DFT results

With B2GP-PLYP-D3(BJ)//ωB97X-D3(BJ), we obtain for the gas-phase ion-pair formation e⁻ + ZnEt(OEt) → Zn(OEt)⁻ + C2H5⁺ + e⁻ (remark: not checked against measurements) a thermodynamic threshold energy at 0 K of 9.34 eV. With PBE0-D3(BJ)//ωB97X-D3(BJ), we obtain for the electron-induced heterolytic cleavage MoBr2(CO)4 → MoBr(CO)4⁺ + Br⁻ in the gas phase (remark: not checked against measurements; a ground state's spin is unsure) a thermodynamic threshold energy at 0 K of 7.24 eV. With PBE0-D3(BJ)//ωB97X-D3(BJ), we obtain for the gas-phase dissociative ionization e⁻ + CF3CHO → CF2CHO + F⁺ + 2 e⁻ (parent molecule: trifluoroacetaldehyde) a thermodynamic threshold energy at 0 K of 22.02 eV. Calculations on the gas-phase dissociative ionization e⁻ + AlH2(OtBu) → AlH2 + OtBu⁺ (rearranged) + 2 e⁻ with PBE0-D3(BJ)//ωB97X-D3(BJ) (remark: not checked against measurements) yield a thermodynamic threshold energy at 0 K of 10.64 eV.